Calculations on interstitial Ar in Ni2B (I4/mcm) with r²SCAN yield a relaxation volume of one Ar interstitial of 30.5 Å^3 and a change in total cell magnetisation on addition of one argon atom of 0.00 μ_B. Calculations on interstitial Ar in Sr2Pt7Ga12 (P-6) with r²SCAN yield a relaxation volume of one Ar interstitial of 41.0 Å^3 and a change in total cell magnetisation on addition of one argon atom of 0.00 μ_B.